DFT results

isolated slab with 6 metal-atom layers built from bulk P21/c HfO$_2$ in the (100) orientation, p(1×2) cell, clean slab / r2SCAN+rVV10 (remark: not checked against measurements) / effective co-ordination number of cation layer 1, counting inwards from each face and averaging the two: 5.3 / effective co-ordination number of cation layer 2, counting inwards from each face and averaging the two: 6.7 / effective co-ordination number of cation layer 3, counting inwards from each face and averaging the two: 6.8
a free-standing (101) film of 8 cation layers cut from tetragonal (P42/nmc) Hf0.5Zr0.5O2, indexed on a 3.6 × 3.6 × 5.2 Å cell, Hf and Zr in alternate planes, with 4 H2O taken up on each face per 45 Å² cell / r2SCAN+rVV10 (remark: not checked against measurements) / effective co-ordination number of cation layer 1, counting inwards from each face and averaging the two: 6.1 / effective co-ordination number of cation layer 2, counting inwards from each face and averaging the two: 6.6 / effective co-ordination number of cation layer 3, counting inwards from each face and averaging the two: 6.65 / effective co-ordination number of cation layer 4, counting inwards from each face and averaging the two: 6.7
a free-standing (010) film of 6 cation layers cut from monoclinic (P21/c) ZrO2, at +3% biaxial strain, bare / r2SCAN+rVV10 (remark: not checked against measurements) / effective co-ordination number of cation layer 1, counting inwards from each face and averaging the two: 5.2 / effective co-ordination number of cation layer 2, counting inwards from each face and averaging the two: 6.2 / effective co-ordination number of cation layer 3, counting inwards from each face and averaging the two: 6.4
a free-standing (01-12) film of 8 cation layers cut from α (corundum, R-3c) Al2O3, indexed on a 4.8 × 4.8 × 13.0 Å cell, with 1 HCl taken up on each face per 24 Å² cell / r2SCAN+rVV10 (remark: not checked against measurements) / effective co-ordination number of cation layer 1, counting inwards from each face and averaging the two: 5.1 / effective co-ordination number of cation layer 2, counting inwards from each face and averaging the two: 5.8 / effective co-ordination number of cation layer 3, counting inwards from each face and averaging the two: 5.8 / effective co-ordination number of cation layer 4, counting inwards from each face and averaging the two: 5.8
free-standing (01-11) film of 2 cation layers cut from hexagonal (P-3m1) La2O3, indexed with a = 3.9 Å, b = 3.9 Å, c = 6.1 Å, no adsorbates / r2SCAN+rVV10 (remark: not checked against measurements) / effective co-ordination number of cation layer 1, counting inwards from each face and averaging the two: 5.0
a free-standing (110) film of 3 cation layers cut from rock salt (Fm-3m) GaN, bare / r2SCAN+rVV10 (remark: not checked against measurements) / effective co-ordination number of cation layer 1, counting inwards from each face and averaging the two: 4.0 / effective co-ordination number of cation layer 2, counting inwards from each face and averaging the two: 6.0
free-standing TiO$_2$(100) thin film (rutile, P42/mnm, 6 cation layers), 2×2 lateral supercell (A = 54 Å²), top and bottom surfaces each carrying 5 H$_2$O / r2SCAN+rVV10 (remark: not checked against measurements) / effective co-ordination number of cation layer 1, counting inwards from each face and averaging the two: 5.3 / effective co-ordination number of cation layer 2, counting inwards from each face and averaging the two: 5.8 / effective co-ordination number of cation layer 3, counting inwards from each face and averaging the two: 5.9
free-standing (0001) film of 5 cation layers cut from layered hexagonal (P63/mmc) AlN, indexed with a = 3.3 Å, b = 3.3 Å, c = 4.1 Å, no adsorbates / r2SCAN+rVV10 (remark: not checked against measurements) / effective co-ordination number of cation layer 1, counting inwards from each face and averaging the two: 3.9 / effective co-ordination number of cation layer 2, counting inwards from each face and averaging the two: 4.6 / effective co-ordination number of cation layer 3, counting inwards from each face and averaging the two: 4.7